According to DFT-PBEsol, SnAgBaNaTe4 (I-4) has a mh* (harmonic average over directions) of 0.751 m₀ and a frequency of the highest optical mode at Γ in the computed cell of 182.4 cm-1.
At the EV93 level, AuAgAs2O4 (Pm) (remark: doubtful) shows a mh* (harmonic average over directions) of 0.640 m₀.
According to DFT-PBEsol, Ba2Cs2AsSb (P4mm) has a mh* (harmonic average over directions) of 0.869 m₀, a G_Hill of 5.17 GPa, a VRH-averaged elastic modulus E of 13.77 GPa, a c11 of 24.29 GPa and a c12 of 3.70 GPa.
At the DFT (r2SCAN) level, CsGeP (P3m1) shows a mh* (harmonic average over directions) of 0.340 m₀.